- orthorhombic PdCa2N2 [Immm, #71]: HSEsol net magnetization 0.00 μB/atom
- orthorhombic Cu2CaSr [Amm2, #38]: r²SCAN net magnetization 0.00 μB/atom
- monoclinic NiTi3Si3 [C2/m, #12]: r²SCAN net magnetization 0.00 μB/atom
- orthorhombic BiAgF7 [Imma, #74]: r2SCAN+rVV10 net magnetization 0.00 μB/atom
- ZrRhAs [Pnma]: r²SCAN net magnetization 0.00 μB/atom
- chalcopyrite GaAgS2 [I-42d, #122]: HSE net magnetization 0.00 μB/atom
- trigonal Pd8B [P-3m1, #164]: r²SCAN net magnetization 0.00 μB/atom
- triclinic NiSe6Cl2 [P-1, #2]: r2SCAN+rVV10 net magnetization 0.00 μB/atom
- cubic CoCs4H6 [Im-3m, #229]: r2SCAN+rVV10 net magnetization 0.00 μB/atom
- LaBi2O4I [P4/mmm]: r2SCAN+rVV10 net magnetization 0.00 μB/atom
- triclinic Al3Fe2S7 [P1, #1]: r2SCAN+rVV10 net magnetization 0.08 μB/atom
- monoclinic KO2 [C2/c, #15]: r²SCAN (remark: the magnetic order is undecided) net magnetization 0.00 μB/atom
- monoclinic Ni3KP2 [C2/m, #12]: r²SCAN net magnetization 0.00 μB/atom
- rhombohedral GdCs5S4 [R3, #146]: GGA-PBE net magnetization 0.70 μB/atom
- tetragonal ScLiK2P2 [P-4m2, #115]: HSEsol net magnetization 0.00 μB/atom
- triclinic PtTe2Br6 [P-1, #2]: rev-vdW-DF2 net magnetization 0.00 μB/atom